Computed values

| Formula | Symmetry | Theory | Result |
|---|---|---|---|
| NiAl2 | Fm-3m | r²SCAN | lowest principal value of ρe-ph at room temperature from the r2SCAN functional 5.48 micro-ohm cm; r2SCAN electrical resistivity anisotropy ratio (max/min) 1; ρph(77 K) from Ziman's resistivity formula 0.56 micro-ohm cm; temperature coefficient of resistivity (TCR) due to electron-phonon scattering at room temperature, calculated with r2SCAN 0.39 % per K; r2SCAN Drude scattering time τ at room temperature 13.6 fs; r2SCAN plasma frequency 8.09 eV |
| AcOsSi3 | I4mm, no. 107 | r²SCAN | lowest principal value of ρe-ph at room temperature from the r2SCAN functional 27.46 micro-ohm cm |
| AlB2-type ThAl2 | - | r²SCAN | lowest principal value of ρe-ph at room temperature from the r2SCAN functional 16.71 micro-ohm cm; r2SCAN electrical resistivity anisotropy ratio (max/min) 1.49; phonon contribution to the resistivity at 77 K (Ziman formula, r2SCAN meta-GGA) 2.77 micro-ohm cm; temperature coefficient of resistivity (TCR) due to electron-phonon scattering at room temperature, calculated with r2SCAN 0.38 % per K; Drude relaxation time at room temperature 57.6 fs; r2SCAN plasma frequency 2.13 eV |
| Sc2RhIr | P4/mmm, no. 123 | r²SCAN | lowest principal value of ρe-ph at room temperature from the r2SCAN functional 4.39 micro-ohm cm; r2SCAN electrical resistivity anisotropy ratio (max/min) 1.33; ρph(77 K) from Ziman's resistivity formula 0.77 micro-ohm cm; temperature coefficient of resistivity (TCR) due to electron-phonon scattering at room temperature, calculated with r2SCAN 0.37 % per K; r2SCAN Drude scattering time τ at room temperature 75.8 fs; r2SCAN plasma frequency 3.51 eV |
| Zr2AsTe | P6_3/mmc, no. 194 | r²SCAN | lowest principal value of ρe-ph at room temperature from the r2SCAN functional 33.03 micro-ohm cm; r2SCAN electrical resistivity anisotropy ratio (max/min) 2.14; phonon contribution to the resistivity at 77 K (Ziman formula, r2SCAN meta-GGA) 7.35 micro-ohm cm; temperature coefficient of resistivity (TCR) due to electron-phonon scattering at room temperature, calculated with r2SCAN 0.35 % per K; r2SCAN Drude scattering time τ at room temperature 8.1 fs; r2SCAN plasma frequency 3.87 eV |
| SrPtN | P4_2/mmc, no. 131 | r²SCAN | lowest principal value of ρe-ph at room temperature from the r2SCAN functional 3.29 micro-ohm cm; r2SCAN electrical resistivity anisotropy ratio (max/min) 29.97; phonon contribution to the resistivity at 77 K (Ziman formula, r2SCAN meta-GGA) 0.69 micro-ohm cm; temperature coefficient of resistivity (TCR) due to electron-phonon scattering at room temperature, calculated with r2SCAN 0.43 % per K; Drude relaxation time at room temperature 45.4 fs; r2SCAN plasma frequency 4.71 eV |
| CaNiGeH | P4/nmm, no. 129 | r²SCAN | lowest principal value of ρe-ph at room temperature from the r2SCAN functional 18.53 micro-ohm cm |
| LaRu2Ge2 | I4/mmm, no. 139 | r²SCAN | lowest principal value of ρe-ph at room temperature from the r2SCAN functional 11.22 micro-ohm cm; r2SCAN electrical resistivity anisotropy ratio (max/min) 2.73; phonon contribution to the resistivity at 77 K (Ziman formula, r2SCAN meta-GGA) 3.28 micro-ohm cm; temperature coefficient of resistivity (TCR) due to electron-phonon scattering at room temperature, calculated with r2SCAN 0.36 % per K; Drude relaxation time at room temperature 15.9 fs; r2SCAN plasma frequency 3.98 eV |
| YPd2In | Fm-3m | r²SCAN | lowest principal value of ρe-ph at room temperature from the r2SCAN functional 22.10 micro-ohm cm; r2SCAN electrical resistivity anisotropy ratio (max/min) 1; phonon contribution to the resistivity at 77 K (Ziman formula, r2SCAN meta-GGA) 4.99 micro-ohm cm; temperature coefficient of resistivity (TCR) due to electron-phonon scattering at room temperature, calculated with r2SCAN 0.34 % per K; r2SCAN Drude scattering time τ at room temperature 6.3 fs; r2SCAN plasma frequency 5.91 eV |
| BaIr2BP | P4/nmm, no. 129 | r²SCAN | lowest principal value of ρe-ph at room temperature from the r2SCAN functional 45.12 micro-ohm cm; r2SCAN electrical resistivity anisotropy ratio (max/min) 3.09; phonon contribution to the resistivity at 77 K (Ziman formula, r2SCAN meta-GGA) 8.59 micro-ohm cm; temperature coefficient of resistivity (TCR) due to electron-phonon scattering at room temperature, calculated with r2SCAN 0.385 % per K; r2SCAN Drude scattering time τ at room temperature 7.5 fs; r2SCAN plasma frequency 3.35 eV |
| Ti3VC4 | Pm-3m | r²SCAN | lowest principal value of ρe-ph at room temperature from the r2SCAN functional 29.54 micro-ohm cm; r2SCAN electrical resistivity anisotropy ratio (max/min) 1; phonon contribution to the resistivity at 77 K (Ziman formula, r2SCAN meta-GGA) 2.46 micro-ohm cm; phonon-limited (1/ρ)(dρ/dT) at room temperature 0.45 % per K; r2SCAN Drude scattering time τ at room temperature 8.4 fs; r2SCAN plasma frequency 4.45 eV |
| BaMg2Ag4Ge2 | P4/mmm, no. 123 | r²SCAN | lowest principal value of ρe-ph at room temperature from the r2SCAN functional 14.93 micro-ohm cm; r2SCAN electrical resistivity anisotropy ratio (max/min) 1.56; phonon contribution to the resistivity at 77 K (Ziman formula, r2SCAN meta-GGA) 3.29 micro-ohm cm; temperature coefficient of resistivity (TCR) due to electron-phonon scattering at room temperature, calculated with r2SCAN 0.35 % per K; r2SCAN Drude scattering time τ at room temperature 13.5 fs; r2SCAN plasma frequency 4.62 eV |
| InTiS2 | R-3m, no. 166 | r²SCAN | lowest principal value of ρe-ph at room temperature from the r2SCAN functional 44.59 micro-ohm cm; r2SCAN electrical resistivity anisotropy ratio (max/min) 3.28; phonon contribution to the resistivity at 77 K (Ziman formula, r2SCAN meta-GGA) 12.36 micro-ohm cm; temperature coefficient of resistivity (TCR) due to electron-phonon scattering at room temperature, calculated with r2SCAN 0.35 % per K; r2SCAN Drude scattering time τ at room temperature 4.2 fs; r2SCAN plasma frequency 4.48 eV |
| FeSi-type PdGa | - | r²SCAN | lowest principal value of ρe-ph at room temperature from the r2SCAN functional 14.49 micro-ohm cm; r2SCAN electrical resistivity anisotropy ratio (max/min) 1; ρph(77 K) from Ziman's resistivity formula 2.57 micro-ohm cm; temperature coefficient of resistivity (TCR) due to electron-phonon scattering at room temperature, calculated with r2SCAN 0.354 % per K; r2SCAN Drude scattering time τ at room temperature 15.4 fs; r2SCAN plasma frequency 4.69 eV |
| Nb2AlSb3 | P-4m2, no. 115 | r²SCAN | lowest principal value of ρe-ph at room temperature from the r2SCAN functional 33.95 micro-ohm cm; r2SCAN electrical resistivity anisotropy ratio (max/min) 1.81; phonon contribution to the resistivity at 77 K (Ziman formula, r2SCAN meta-GGA) 5.80 micro-ohm cm; temperature coefficient of resistivity (TCR) due to electron-phonon scattering at room temperature, calculated with r2SCAN 0.367 % per K; r2SCAN Drude scattering time τ at room temperature 38.1 fs; r2SCAN plasma frequency 1.79 eV |
| RuRhAl2 | Fm-3m, no. 225 | r²SCAN | lowest principal value of ρe-ph at room temperature from the r2SCAN functional 2.71 micro-ohm cm; r2SCAN electrical resistivity anisotropy ratio (max/min) 1; phonon contribution to the resistivity at 77 K (Ziman formula, r2SCAN meta-GGA) 0.27 micro-ohm cm; temperature coefficient of resistivity (TCR) due to electron-phonon scattering at room temperature, calculated with r2SCAN 0.40 % per K; r2SCAN Drude scattering time τ at room temperature 43.2 fs; r2SCAN plasma frequency 6.46 eV |